DFT results

[G0W0 from r²SCAN + r²SCAN relaxation energies] baddeleyite (ZrO2), Pt_i defect (remark: a lower state may be missing; spin-orbit coupling matters here, and is left out; less sure for a partly filled d or f shell; an unsure finite-size correction; the host's gap may be too narrow; not converged with the cell's size; not checked against measurements): (3+/2+) thermodynamic transition level above the valence band edge = 0.48 eV
[r²SCAN] tetragonal (P42/nmc) Hf0.5Zr0.5O2 with Y on 18.8% of the cation sites and compensating vacancies on 4.69% of the O sites, stress-free, one quasi-random Hf13Zr13Y6O61 cell (remark: not checked against measurements; the tetragonal cell is distorted, and is tetragonal only on average; nearer to cubic than to tetragonal): average high-frequency dielectric constant ε_∞ = 4.69
[PBEsol on r²SCAN+rVV10 geometries] Nd substituting for Al at the 180° domain wall on (11-20) in wurtzite AlN, armchair inversion domain boundary, defect charge state 0, one defect per 107 Å² of wall area, wall kept planar as it moves (remark: not checked against measurements): energy barrier for the domain wall to step through the defect in the easier direction = 1.695 eV, barrier to the wall stepping through the defect in the less favourable direction = 1.695 eV, overall energy barrier for the domain wall to pass the defect, easier direction = 2.026 eV, E_a for domain-wall motion past the defect (overall, hard direction) = 2.026 eV, ΔE‡ for motion of the undefected domain wall, same area of wall = 1.873 eV
[scalar-relativistic MP2] an isolated pair of neutral Mn and I atoms, lowest electronic state found, classical scattering by the repulsive part of the potential, by centre-of-mass energy (remark: not checked against measurements; less sure, as one determinant describes the pair poorly): transport cross section at 100 eV = 4.65 Å², transport cross section at 300 eV = 2.88 Å², transport cross section at 1000 eV = 1.51 Å²
[rev-vdW-DF2] decomposition of surface-bound CHNH to surface-bound CNH and hydrogen adatom on W(110) (remark: not checked against measurements): reaction energy with each species adsorbed separately = -0.01 eV
[transition-state theory on HSE06-D3(BJ)//r²SCAN+rVV10] Cu2O(100) with 5.6 bridging OH per nm² (a model of copper's native oxide), reaction [C2H5O]* + Hf(NMe2)4 → NMe2* + [C2H5O]Hf(NMe2)3 (Hf(NMe2)4 = tetrakis(dimethylamido)hafnium) at a full inhibitor layer of ethanol (bound by EtOH + OH* → C2H5O* + H2O; 5.6 per nm²), 1.43 nm² cell, gas at 10 Pa (remark: not checked against measurements; a higher saddle may lie on the way; from a constrained structure, not a true saddle; with estimated vibrations): Arrhenius activation energy for reaction from the adsorbed state (250 °C) = 2.45 eV, log k (base 10, k in s⁻¹) for the surface reaction from the adsorbed state at 250 °C = -13.7, log10 of the fraction of impinging molecules that react at 250 °C = -27.6
[ωB97M-V//ωB97X-D3(BJ)] the gas-phase dissociative electron attachment e⁻ + SbH2(NEtMe) → SbH(NEtMe) + H⁻ (remark: not checked against measurements): thermodynamic threshold energy at 0 K = 1.87 eV
[r²SCAN with HSE06 band edges + a hydrogenic model with r²SCAN's band mass] beta-Ga2O3, Hf_Ga defect, Wyckoff letter i, multiplicity 4, bonded to 6 O, mean bond length 2.00 Å (remark: spin-orbit coupling matters here, and is left out; less sure for a partly filled d or f shell; the host's gap may be too narrow; this method missed its lab check): (1+/0) thermodynamic transition level above the valence band edge = 4.17 eV, (1+/0) thermodynamic transition level below the conduction band edge = 0.03 eV